DFT results

| Crystal | Symmetry | Case | Functional | Remark | Surface energy per unit area [J m⁻²] |
|---|---|---|---|---|---|
| CrFeAs (001) | P4/nmm | 11.7-Å-thick slab | DFT (PBEsol) | doubtful | 1.2 |
| Ga₃AsSb₂ (11-20) | P3m1 | 6.3-Å-thick slab | CHGNet 0.3.0 (machine-learned potential) | - | 0.2 |
| wurtzite CuCl | P63mc | (10-10) surface, 13.2 Å film | BLYP | doubtful: it includes the strain energy of another functional's geometry | 0.0 |
| CsCl-type CoTi (110) | - | 6.3-Å-thick slab | CHGNet 0.3.0 (machine-learned potential) | - | 1.3 |
| In₅N₂P₂As (100) | I-4m2 | 7.9-Å-thick slab | DFT-LDA | doubtful: it includes the strain energy of another functional's geometry | 0.8 |
| Lu₂Sc₃N₅ (010) | Immm | 6.9-Å-thick slab | PET-OMAD-S+D3(BJ) (machine-learned potential) | - | 1.8 |
| Li₂NbBiO₆ (11-20) | R-3 | 7.8-Å-thick slab | BLYP | doubtful: it includes the strain energy of another functional's geometry | 0.8 |
| Fe₄Co (0001) | R-3m | 4.1-Å-thick slab | MEAM (force field) | - | 2.8 |